Calculated properties

Q: What does HSE give for monoclinic NaMgBO3 [C2/c, No. 15]?
A: The calculated electronic band gap is 5.5 eV.

Q: What does r²SCAN+rVV10 give for RbMn2Zn2As3 [R-3m]?
A: The magnetic moment is 0.0 μB/atom.

Q: What does r²SCAN give for monoclinic Ca2Pt2Sn [C2/c, No. 15]?
A: The V/N is 23 Å^3/atom.

Task: estimate the GGA-PBE result for rhombohedral U2ZrB4H2 [R-3m, No. 166].
Answer: magnetic moment 0.0 μB/atom

Task: estimate the r²SCAN result for hexagonal LiLa2Al3 [P63/mmc, No. 194].
Answer: magnetic moment 0.0 μB/atom

Task: estimate the r²SCAN+rVV10 result for monoclinic Ta3SiTe6 [Pc, No. 7].
Answer: V/N 26 Å^3/atom

Q: What does GGA-PBE give for orthorhombic KSi2O3N [Ama2, No. 40]?
A: The D_calc is 2.65 g cm⁻³, the formation energy ΔEcp relative to the most competing phases is 10 meV atom⁻¹ and the E_coh per atom is 5.70 eV atom⁻¹.

Q: What does r²SCAN+D4 give for monoclinic BiOSe [C2/m, No. 12]?
A: The D_calc is 8.27 g cm⁻³ and the formation energy ΔEcp relative to the most competing phases is 42 meV atom⁻¹.

Q: What does r²SCAN give for tetragonal Ti2TaCo6Ge3 [I4/mmm, No. 139]?
A: The V/N is 12 Å^3/atom.

Task: estimate the r²SCAN result for marcasite-type MnSb2 [Pnnm].
Answer: magnetic moment 0.0 μB/atom

Task: estimate the r²SCAN result for tetragonal Mg3Ru5RhSn3 [I-4m2, No. 119].
Answer: formation energy -0.2 eV atom⁻¹

Task: estimate the r²SCAN result for orthorhombic Ca4PtAuN2 [Amm2, No. 38].
Answer: formation energy -0.8 eV atom⁻¹

Q: What does r²SCAN+rVV10 give for orthorhombic LuSc2O3Cl3 [Pmmn, No. 59]?
A: The V/N is 19 Å^3/atom.

Q: What does GGA-PBEsol give for hexagonal Na2Co3Ni9Ge4As3 [P-6, No. 174]?
A: The formation energy is -0.3 eV atom⁻¹.

Task: estimate the r²SCAN+U result for MoPO4 [P4122].
Answer: D_calc 4.64 g cm⁻³

Task: estimate the r²SCAN result for tetragonal Rb2WBr6 [I4/mmm, No. 139].
Answer: formation energy -1.3 eV atom⁻¹
In the lab, Rb2WBr6 (Fm-3m) shows a formation enthalpy of -1106 kJ/mol (single crystal, 298 K).